bare GaAs(110), surface As atom (bonded to H and 3 Ga; 0.4 Å below the adsorbate-free surface's top heavy atom) beside the adsorbed product of the step MeOH → OMe* + H* (MeOH dissociates at a bond to H), coverage 0.74 per nm² by PBEsol ΔSCF on r2SCAN+rVV10 geometries (remark: its lab check passed, but had no case like this; the product may have lower forms) -> core-level As 3d5/2 binding-energy shift (relative to the substrate's own line) 0.56 eV
clean InAs(110), surface As atom (bonded to 3 In, and to Al of the adsorbate; 0.2 Å below the adsorbate-free surface's top heavy atom; one of 2 alike) beside the adsorbed product of the step AlMe3 → AlMe2* + Me*, adsorption density 0.64 nm⁻² by HSE06 ΔSCF on r2SCAN+rVV10 geometries (remark: its lab check passed, but had no case like this; the product may have lower forms) -> core-level As 3d5/2 binding-energy shift (relative to the substrate's own line) -0.03 eV